First-principles data

Compound  Symmetry  Functional  Remark  Heat of formation [eV/atom]  expt.
AuGaTe2  I-42d  DFT-r2SCAN  -  -0.27  -
CdPb₂SeTe₂  I-4m2  LAK  doubtful: it includes the strain energy of another functional's geometry  -0.47  -
intermetallic MgZr₂Au₃  P4/mmm  DFT-HSE06  -  -0.52  -
TaNbRu4Rh2  P4/mmm  DFT-PBEsol  -  -0.30  -
intermetallic TaWNbRu  F-43m  DFT (LDA)  -  -0.11  -
hafnium niobium molybdenum carbide HfNbMo₂C₄  Cmmm  TM  -  -0.41  -
ScPtPd2  P4/mmm  mBEEF  -  -1.01  -
TeAsCl  P3m1  r²SCAN+D3(BJ)  -  -0.40  -
ZrVSb  I4/mmm  AM05  doubtful: it includes the strain energy of another functional's geometry  -0.49  -
intermetallic AgZrTa  Cmme  DFT (LDA)  doubtful: it includes the strain energy of another functional's geometry  0.01  -
intermetallic Sc₃Zn₂Ga  P-3m1  DFT-HSE06  doubtful: it includes the strain energy of another functional's geometry  -0.51  -
Si₆CSn₅  C2  PET-OMAD-S (machine-learned potential)  -  0.23  -
Mo₃AsP₂  R32  PET-OMAD-S (machine-learned potential)  -  -0.58  -
BaSiF₆  R-3m  r²SCAN+SOC  -  -3.84  formation enthalpy -2894 kJ/mol (298 K)
Y₂SH₄  R-3m  DFT-HSE06  -  -1.16  -
intermetallic SrPt₂In₂  I4/mmm  DFT-HSE06  -  -0.79  -
intermetallic Hf₂RuPd  Fm-3m  vdW-DF  doubtful: it includes the strain energy of another functional's geometry  -0.65  -
gold silicide Au₇Si  Fm-3m  TM  -  0.07  -
barium tin germanide Ba₂SnGe  Amm2  DFT-HSE06  -  -0.71  -
Cs2MgI2Br2  I4/mmm  r²SCAN+D3(BJ)-ATM  -  -1.95  -
Te₄SbAs₃I₄  Cm  r²SCAN+D3(BJ)  -  -0.27  -
Ti5Ge  Cmmm  DFT (LDA)  doubtful: it includes the strain energy of another functional's geometry  -0.28  -
zinc silver rhodium hydride ZnAgRhH₆  F-43m  PBEsol+SOC  doubtful: it includes the strain energy of another functional's geometry  0.07  -
intermetallic SrMgTl₂  Fm-3m  MACE-MPA-0 (machine-learned potential)  -  -0.28  -